DFT results

SmVO3 (P21/c) | r2SCAN+U | K_0 195 GPa
NiLaCa2Ba (P4/mmm) | r2SCAN | N(E_F) 0.73 per eV per atom | unenhanced Sommerfeld coefficient γ 8.65 mJ/(mol K²)
In2BaO4 (P21/c), hole-type charge carriers | r2SCAN+SOC | largest ratio of power factor to scattering time at 900 K 14 ×10¹⁰ W/(m K² s)
HgCu2SiTe2Se2 (C2), vacancy on the selenium sublattice | HSE06 | E(1−/0) - E_VBM 0.64 eV | E_CBM - E(1−/0) 0.20 eV
Sr5Si2P (I4/mcm) | r2SCAN | distance between nearest silicon atoms 2.49 Å | first-neighbor distance r(Sr–Si) 3.22 Å | first-neighbor distance r(Sr–P) 3.38 Å
scheelite-type ZrGeO4, zirconium on the germanium site, in the growth that favours it most | r2SCAN with HSE06 band edges (remark: further charges may be stable) | E_form (E_F at midgap) 0.54 eV
HgCu2O4 (I41/a), chromium substitutional on copper, in equilibrium with the phases into which the crystal would decompose | r2SCAN with HSE06 band edges (remark: further charges may be stable) | defect formation energy at the valence band maximum (q = +3) 0.17 eV | defect formation energy at the valence band maximum (q = +2) 0.34 eV | defect formation energy at the valence band maximum (q = +1) 0.99 eV
PtAu (R-3m), 197Au Mössbauer spectrum | r2SCAN | Au quadrupole splitting 0.06 mm/s | electric field gradient V_zz at Au 0.61 ×10²¹ V/m² | EFG asymmetry (Au) 0.00
BaInIO6 (P312) | r2SCAN | u_rms,∥c(Ba, 298 K) 0.081 Å | rms displacement of Ba perpendicular to c at 298 K 0.102 Å | u_rms,∥c(In, 298 K) 0.102 Å | rms displacement of In perpendicular to c at 298 K 0.073 Å | u_rms,∥c(I, 298 K) 0.085 Å | rms displacement of I perpendicular to c at 298 K 0.068 Å
Cr2S3 (R-3c) | r2SCAN+SOC | anisotropy constant K -0.050 MJ/m³ | MAE -0.013 meV per magnetic atom
CoMg2Sc3 (Cmmm) | r2SCAN | Curie-Weiss temperature θ_CW 131 K
In2Pt2Ba (I4/mmm) | r2SCAN | electric field gradient V_zz at Pt -16.0 ×10²¹ V/m² | EFG asymmetry (Pt) 0.00
BiGeTeO6 (P-31c) | HSE06 | theoretical bandgap energy 0.96 eV
In3CuP2Te2 (P-4m2) | r2SCAN+rVV10 | u_rms,∥c(Cu, 298 K) 0.141 Å | rms displacement of Cu perpendicular to c at 298 K 0.132 Å | u_rms,∥c(In, 298 K) 0.112 Å | rms displacement of In perpendicular to c at 298 K 0.110 Å | u_rms,∥c(P, 298 K) 0.109 Å | rms displacement of P perpendicular to c at 298 K 0.102 Å
Cu2O(110)/PbSe(110) | r2SCAN+rVV10 | interfacial dipole energy 0.39 eV
Dy2O3 (P-3m1) | r2SCAN | hole polaron effective mass 2.3 m₀